Calculated properties

Task: estimate the r2SCAN+rVV10 result for a single Mo atom adsorbed on Ir(111).
Answer: adatom–Ir bond length (shortest) at the lowest-barrier diffusion transition state 2.28 angstrom, adatom height at the transition state of the easiest hop, relative to the clean surface's outermost atom 1.77 angstrom, Bader charge at the saddle point of the lowest-barrier hop 0.81 e and abs(m_s) of the adatom from Hirshfeld partitioning, saddle point of the lowest-barrier hop 0.00 μB